DFT results

InGaZnO₄ in the amorphous state, 11 O atoms (those within 4 Å of the defect) at an O vacancy holding one H (charge -1; as H on metal; the missing O was bonded to 1 Ga and 2 Zn; nearest metals Ga at 1.7 Å, Zn at 1.9 Å, Zn at 2.1 Å, Ga at 3.2 Å and Ga at 3.6 Å) by r2SCAN (remark: not checked against measurements; a learned potential made the glass; it may ionize in a larger cell; metals trap two of the electrons, and in HSE06 such forms are almost never as stable as charge +1; without the cell's charged background, about 0.2 eV higher per unit of positive charge) => mean initial-state O 1s binding-energy shift (relative to the same atoms without the defect) 0.02 eV